Computed values

Calculations on ZrWFe2 in P4/mmm with PET-OMat-S (machine-learned potential) yield an elastic constant C44 of 50.09 GPa, a Poisson's ratio νH in the Hill approximation of 0.385, a longitudinal wave velocity of the polycrystalline aggregate of 4.835 km/s, a transverse acoustic velocity vT in polycrystalline form of 2.090 km/s and an elastic Debye temperature θD of 286.6 K.
Calculations on TlNa2SbSe4 in I-42m, tetragonal with DFT (r2SCAN) (remark: without LO-TO splitting) yield a highest-frequency Γ mode without LO–TO splitting of 251 1/cm.
With AM05, we obtain for TcLiF6 in Fm-3m, cubic a B0 of 29 GPa.
With PET-MAD-S 1.6 (machine-learned potential), we obtain for SrCaNBr in R3m a lowest optical-branch frequency at the BZ center (negative for an imaginary mode) of 92.30 1/cm, a κl,avg (300 K) of 3.667 W m⁻¹ K⁻¹, an in-plane (⊥ c) lattice thermal conductivity at 300 K of 4.189 W m⁻¹ K⁻¹, a lattice thermal conductivity κL along c at 300 K of 2.624 W m⁻¹ K⁻¹ and an isotopically pure lattice thermal conductivity κ_pure at 300 K, averaged over x, y and z of 3.700 W m⁻¹ K⁻¹.